Computed values

According to r2SCAN, Ti2O(PO4)2 [C2/m, #12] has a rms displacement at 298 K (Ti, a) of 0.065 Å, a rms displacement at 298 K (Ti, b) of 0.062 Å, a rms displacement at 298 K (Ti, c) of 0.068 Å, a rms displacement at 298 K (P, a) of 0.063 Å, a rms displacement at 298 K (P, b) of 0.058 Å and a rms displacement at 298 K (P, c) of 0.062 Å. According to r2SCAN+U, NiCoP2O7 [C2] has a rms displacement at 298 K (P, a) of 0.069 Å, a rms displacement at 298 K (P, b) of 0.076 Å, a rms displacement at 298 K (P, c) of 0.063 Å, a rms displacement at 298 K (O, a) of 0.106 Å, a rms displacement at 298 K (O, b) of 0.115 Å and a rms displacement at 298 K (O, c) of 0.097 Å. According to r2SCAN, NaBe4SbO7 [P6_3mc, #186] has a rms displacement at 298 K (Na, c) of 0.132 Å, a rms displacement at 298 K (Na, perpendicular to c) of 0.133 Å, a rms displacement at 298 K (Be, c) of 0.067 Å, a rms displacement at 298 K (Be, perpendicular to c) of 0.066 Å, a rms displacement at 298 K (Sb, c) of 0.047 Å and a rms displacement at 298 K (Sb, perpendicular to c) of 0.046 Å. According to r2SCAN, YAlIrO6 [P-31c, #163] has a rms displacement at 298 K (O, c) of 0.080 Å and a rms displacement at 298 K (O, perpendicular to c) of 0.074 Å. According to r2SCAN+U, orthorhombic lithium hexafluoroferrate has a rms displacement at 298 K (Li, a) of 0.125 Å, a rms displacement at 298 K (Li, b) of 0.133 Å, a rms displacement at 298 K (Li, c) of 0.124 Å, a rms displacement at 298 K (Fe, a) of 0.093 Å, a rms displacement at 298 K (Fe, b) of 0.080 Å and a rms displacement at 298 K (Fe, c) of 0.077 Å. At the r2SCAN+U level, BaMnO2Br [Cmcm] shows a rms displacement at 298 K (O, a) of 0.085 Å, a rms displacement at 298 K (O, b) of 0.148 Å, a rms displacement at 298 K (O, c) of 0.083 Å, a rms displacement at 298 K (Br, a) of 0.122 Å, a rms displacement at 298 K (Br, b) of 0.140 Å and a rms displacement at 298 K (Br, c) of 0.132 Å. At the r2SCAN level, Li4BiRhO6 [C2] shows a rms displacement at 298 K (Li, a) of 0.136 Å, a rms displacement at 298 K (Li, b) of 0.151 Å, a rms displacement at 298 K (Li, c) of 0.124 Å, a rms displacement at 298 K (Bi, a) of 0.062 Å, a rms displacement at 298 K (Bi, b) of 0.063 Å and a rms displacement at 298 K (Bi, c) of 0.073 Å. At the r2SCAN level, DyGa [Cmcm, #63] shows a rms displacement at 298 K (Dy, a) of 0.086 Å, a rms displacement at 298 K (Dy, b) of 0.082 Å, a rms displacement at 298 K (Dy, c) of 0.089 Å, a rms displacement at 298 K (Ga, a) of 0.092 Å, a rms displacement at 298 K (Ga, b) of 0.090 Å and a rms displacement at 298 K (Ga, c) of 0.083 Å.